DFT results

Ga<sub>2</sub>Al<sub>2</sub>BSb<sub>5</sub> (space group R3m) / PBEsol / ΔE<sub>f</sub>: 0.09 eV/atom
Ca2Al3Ga5 (space group Amm2) / r²SCAN / lattice parameter along the a axis: 6.172 Å / lattice parameter b: 6.170 Å / c-axis length: 10.73 Å / density ρ: 4.142 g/cm³ / mean NN distance: 2.705 Å / smallest first-neighbour distance of gallium: 2.480 Å
MnPd<sub>5</sub>As (space group P4/mmm) / PET-OMat-S (machine-learned potential) (remark: not the ground state) / mean atomic volume: 15.9 A^3/atom
BaCaPt (space group P4/nmm) / PET-MAD-S 1.6 (machine-learned potential) / mean atomic volume: 31.0 A^3/atom
ordered K<sub>0.5</sub>Na<sub>0.5</sub>Mg<sub>0.5</sub>Cd<sub>0.5</sub>Bi (space group Pmm2) / MACE-MPA-0 (machine-learned potential) / bulk modulus: 14 GPa
Cs<sub>2</sub>SnH<sub>5</sub>F (space group I4mm) / LDA / electron band mass: 0.52 mₑ
C<sub>26</sub>H<sub>12</sub>S<sub>8</sub> (space group P-1), at 2 GPa / DD-r2SCANH / theoretical direct band gap: 2.290 eV
Si<sub>2</sub>H<sub>4</sub>O<sub>2</sub>SSe (space group Pc) / HSE06+BSE / binding energy E<sub>b</sub> of the lowest-energy direct exciton: 1.516 eV / E<sub>opt</sub> (first bright exciton): 3.653 eV / n at 589 nm including e–h interaction: 2.139
CaNiF<sub>6</sub> (space group R-3), +2.4% biaxial strain in the (11-20) plane / PBEsol / photon energy at which the absorption coefficient reaches 10 μm⁻¹: 2.574 eV / optical reflectance for 589 nm light: 10.87 % / index of refraction at 589 nm: 1.975 / 589 nm extinction coefficient: 0.108 / index of refraction at 193 nm: 0.719 / 193 nm extinction coefficient: 0.015
MoPd5 (space group P-62m) / EAM (force field) / mean atomic volume: 15.4 A^3/atom
LaPdZn (space group Pnma), -2% uniaxial strain along [001] / r²SCAN / theoretical band-gap energy: 0.00 eV
Ag3GaTe4 (space group I-42m) / HSE06 / mean atomic volume: 31.0 A^3/atom
Li<sub>2</sub>EuGeS<sub>4</sub> (space group I-42m), +1.5% biaxial strain in the (100) plane / r²SCAN / total magnetic moment per atom: 0.88 Bohr magnetons per atom
CaNiO<sub>2</sub> (space group P4/mmm), at 8 GPa / LDA (remark: doubtful) / mean Fermi speed: 2.439 10⁵ m/s / spin polarization ratio near the Fermi energy: -45.71 % / largest local spin magnetic moment μ<sub>spin</sub>: 0.339 Bohr magnetons
Mg<sub>5</sub>Pd<sub>4</sub>Pt (space group P4/mmm), +2.25% shear strain between [100] and [001] / mBEEF / total energy per atom referenced to zero strain: 1.956 meV per atom / tangential stress: 1.815 GPa
Zr<sub>4</sub>Fe<sub>7</sub>Ge<sub>6</sub> (space group Im-3m), +4.5% biaxial strain in the (001) plane, other dimensions held / r²SCAN / total magnetic moment per atom: 1.06 Bohr magnetons per atom
H₄PbAsCl₃ (space group R3) / PET-MAD-S 1.6+D3(BJ) (machine-learned potential) / ΔE<sub>f</sub>: -0.57 eV/atom
Au<sub>3</sub>CuS<sub>2</sub> (space group I4<sub>1</sub>/amd) / HSE06 / electron band mass: 0.23 mₑ
SnTeS<sub>4</sub> (space group P2/m), +1.5% shear strain between [100] and [010] / N12 (remark: doubtful) / hole conductivity effective mass (directional harmonic mean): 0.756 mₑ
DyAuPd<sub>4</sub> (space group F-43m) / PET-OMat-S (machine-learned potential) / ΔE<sub>f</sub>: -0.60 eV/atom
SrMg2P2O8 (space group P-3) / DSH / theoretical direct band gap: 9.406 eV
BaAgN (space group C2/c), +1.2% uniaxial strain along [010] / HSE06 / theoretical band-gap energy: 1.23 eV
ScNaSnS4 (space group Imma) / HSE06 / ΔE<sub>f</sub>: -1.24 eV/atom
Ta<sub>2</sub>GaC MAX phase, +2% biaxial strain in the (0001) plane, other dimensions held / GAM / DOS within ~0.2 eV of E<sub>F</sub>: 0.368 states/eV per atom / total energy per atom referenced to zero strain: 15.47 meV per atom / average of the two in-plane principal stresses (tension taken as positive): 8.672 GPa